First-principles data

With HSE06 ΔSCF on r²SCAN+rVV10 geometries, we obtain for a surface Hf atom (bonded to 5 O, and to O of the adsorbate; 1.6 Å below the adsorbate-free surface's top heavy atom) beside intact adsorbed CF3COOH on hydroxylated ($\bar{1}$11) surface of monoclinic HfO$_2$ with 2.3 terminal and 2.3 bridging OH groups per nm² (at a coverage of 0.76/nm²) (remark: its lab check passed, but had no case like this; at best metastable, as a reacted form is lower; a bond of the surface opens; less sure for a transition metal in a compound) a core-level Hf 4f7/2 binding-energy shift (relative to the substrate's own line) of -0.03 eV.
Calculations on a Hf atom (in C8H12HfNO2; bonded to N, 2 O and 5 C, and to O of the surface) of the adsorbed product of the step O-Hf(C5H5)(NMe2)2* + HCOOH → O-Hf(C5H5)(NMe2)(O2CH)* + HNMe2 (earlier: HfCp(NMe2)3 binds at O-H and loses NMe2 as HNMe2) on silanol-terminated SiO$_2$ (α-cristobalite, (101) face) with 4.9 single ≡Si–OH sites per nm² (at a coverage of 0.61/nm²) with PBEsol ΔSCF on r²SCAN+rVV10 geometries (remark: not checked against measurements; the product may have lower forms; less sure for a transition metal in a compound) yield a core-level Hf 4f7/2 binding-energy shift (relative to Hf bonded to 3 N and 5 C in gaseous HfCp(NMe2)3) of 1.18 eV.